Simulation summary

With PBEsol, we obtain for Ge<sub>3</sub>MnNi<sub>2</sub>Pd<sub>3</sub> (Amm2) a total magnetic moment per atom of 0.4 Bohr magnetons per atom.
Calculations on CdIrO<sub>6</sub>Sr<sub>3</sub> (R-3c) with r2SCAN yield a total magnetic moment per atom of 0.1 Bohr magnetons per atom.
With optB88-vdW, we obtain for CoGePd (P4/nmm) a total magnetic moment per atom of 0.1 Bohr magnetons per atom.
Calculations on a (001) slab of manganese(II) molybdate (P2/c) (7.1 Å film) with LDA (remark: not the ground state) yield a total magnetic moment per atom of 0.5 Bohr magnetons per atom.
Calculations on a (110) slab of CoCu<sub>2</sub> (I4/mmm) (8.7 Å film) with RPBE yield a total magnetic moment per atom of 0.6 Bohr magnetons per atom.
With PBEsol, we obtain for the (0001) surface of C40 VSi2 (P6422) (8.5 Å film) a total magnetic moment per atom of 0.2 Bohr magnetons per atom.
Calculations on a (100) slab of CoFeNi (Imm2) (6.0 Å film) with LDA (remark: doubtful) yield a total magnetic moment per atom of 1.7 Bohr magnetons per atom.
Calculations on a sheet of VPBr (P63mc) (2 layers) with LDA yield a total magnetic moment per atom of 0.1 Bohr magnetons per atom.
With vdW-DF2, we obtain for a (0001) slab of Fe<sub>3</sub>Ni<sub>2</sub> (R-3m) (4.0 Å film) a total magnetic moment per atom of 2.0 Bohr magnetons per atom.
With RPBE, we obtain for a (001) film of Fe (about 7 Å thick, with Mn for the outermost Fe) a total magnetic moment per atom of 2.8 Bohr magnetons per atom.
With PBE, we obtain for a (11-20) slab of AlO<sub>3</sub>Ti (R-3) (7.4 Å film) a total magnetic moment per atom of 0.1 Bohr magnetons per atom.
Calculations on a (10-10) slab of dhcp cobalt metal (4.3 Å film) with r2SCAN yield a total magnetic moment per atom of 1.8 Bohr magnetons per atom.